Simulation summary

LAK on r2SCAN+rVV10 geometries run on heavily Ge-doped γ-InSe (R3m), [Ge] = 5.3×10²⁰ cm⁻³ (3.12% of In sites), bulk layered, fixed cell of the undoped crystal (r2SCAN+rVV10), periodic neutral dopants, upper-half site (along z) with 3 Se and 1 In nearest neighbors, 3m site, SOC excluded (remark: not checked against measurements; another form is close in energy, and other methods may prefer it) finished: M_tot per dopant = 1 Bohr magnetons, atom-resolved magnetic moment M(Ge) = 0.16 Bohr magnetons, magnetization on the sites adjacent to Ge = 0.37 Bohr magnetons
TASK on r2SCAN geometries run on indium-doped diamond (Fd-3m, 1.56% of C sites substituted, 2.8×10²¹ cm⁻³), periodically repeated neutral dopants, lattice constants fixed at the undoped r2SCAN values, no SOC (remark: not checked against measurements; its carriers are neither clearly free nor bound) finished: M_tot per dopant = 0.91 Bohr magnetons, atom-resolved magnetic moment M(In) = 0.17 Bohr magnetons, magnetization on the sites adjacent to In = 0.34 Bohr magnetons
HSE06 on r2SCAN geometries run on Sn-substituted AlAs (F-43m, 3.12% Sn occupancy on the Al site, 6.8×10²⁰ cm⁻³), periodically repeated neutral dopants, lattice constants fixed at the undoped r2SCAN values, no SOC (remark: not checked against measurements; unreliable, as the coarse k-mesh may polarize the carriers falsely; its carriers are neither clearly free nor bound) finished: M_tot per dopant = 0.95 Bohr magnetons, atom-resolved magnetic moment M(Sn) = 0.13 Bohr magnetons, magnetization on the sites adjacent to Sn = 0.16 Bohr magnetons
TASK on r2SCAN geometries run on O-substituted BP (F-43m, 1.56% O occupancy on the P site, 6.7×10²⁰ cm⁻³), ordered doping, neutral 3m-symmetry centers, lattice parameters constrained to undoped r2SCAN values, excluding spin-orbit coupling (remark: not checked against measurements) finished: M_tot per dopant = 1 Bohr magnetons, atom-resolved magnetic moment M(O) = 0.03 Bohr magnetons, magnetization on the sites adjacent to O = 0.35 Bohr magnetons